First-principles data

Crystal	Symmetry	Theory	CIELAB lightness L*	CIELAB a*	CIELAB b*	C*
YSc3Pd4	P4/mmm, no. 123	DFT (r2SCAN)	73	6	24	24
FeNi9Si2	P4/mmm, no. 123	DFT (r2SCAN)	86	0.00	4	4
Sc3PtAl3Sn2	P-62m, no. 189	DFT (r2SCAN)	75	3	3	5
Mn2CoAu	P4/mmm, no. 123	DFT (r2SCAN)	78	-3	3	4